Simulation summary

Formula, System, Method, Remark, Vertical offset Δz from the highest non-H atom of the pre-adsorption surface [angstrom]
"bare Ge(100), with buckled dimers (p(2×2))", "Cl atom (bonded to Si; Cl-Si 2.04 Å; one of 4 alike) of intact adsorbed Si2Cl6, coverage 0.78 per nm²", r2SCAN+rVV10, "at best metastable, as a reacted form is lower", 4.7
Si0.5Ge0.5(100)(2×1) surface with one chlorine atom bonded to each end of every dimer, "Xe atom (no bond to the surface) of reacted XeF2 (split into Xe (with no bond to the surface), F (on Ge and Si) and F (on Si)), at a coverage of 0.82/nm²", r2SCAN+rVV10, one random arrangement of the alloy; other products may be lower, 2.7
pristine (-111) facet of m-ZrO2, "Cl atom (bonded to Ta; Cl-Ta 2.31 Å; one of 2 alike) of intact adsorbed TaCl5, at a coverage of 0.75/nm²", r2SCAN+rVV10, -, 2.3
clean NiSi(010) surface (indexed in Pnma with b as the shortest axis), "Cl atom (in Cl3Nb; bonded to Nb, and to Si of the surface; Cl-Nb 2.54 Å, Cl-surface Si 2.28 Å) of reacted NbCl5 (split into Cl3Nb (on Ni and Si), Cl (on Si) and Cl (on Ni and Si)), at a coverage of 0.89/nm²", r2SCAN+rVV10, "the thin slab distorts; the surface is metastable, as it has a lower form; other products may be lower", 2.2
α-cristobalite SiO2(101) with 4.9 single silanols per nm², "C atom (in C5CrO5; bonded to O and Cr; C-O 1.15 Å, C-Cr 1.83 Å) of the adsorbed product of the step Cr(CO)6 → Cr(CO)5* + CO, coverage 0.61 per nm²", r2SCAN+rVV10, the product may have lower forms, 3.4
"clean, distorted cubic TaN(100) surface", "C atom (bonded to 2 F and C, and to Ta of the surface; C-F 1.37 to 1.47 Å, C-C 1.51 Å, C-surface Ta 2.28 Å) of intact adsorbed hexafluorobutadiene, at a coverage of 0.65/nm²", r2SCAN+rVV10, "the thin slab distorts; the surface is metastable, as it has a lower form; at best metastable, as a reacted form is lower", 1.5
clean AlN(10-10) surface, "Cl atom (in Cl3Si; bonded to Si, and to Al of the surface; Cl-Si 2.24 Å, Cl-surface Al 2.34 Å) of the adsorbed product of the step Si2Cl6 → SiCl3* + SiCl3* (SiCl3 = trichlorosilyl), at a coverage of 1.08/nm²", r2SCAN+rVV10, the product may have lower forms, 2.2